neodymium metaborate [Pbcn, orthorhombic]
functional: r2SCAN
position of the strongest Raman peak above 50 cm⁻¹: 421 1/cm
differential Raman cross-section per unit volume of the most intense peak above 50 cm⁻¹: 10.2 10⁻⁹ per cm and steradian
Raman efficiency summed over all non-longitudinal modes above 50 cm⁻¹: 138.5 10⁻⁹ per cm and steradian
area fraction of the strongest peak in the Raman spectrum: 7 %
maximum phonon frequency ω_max at the Gamma point (no NAC): 1605 1/cm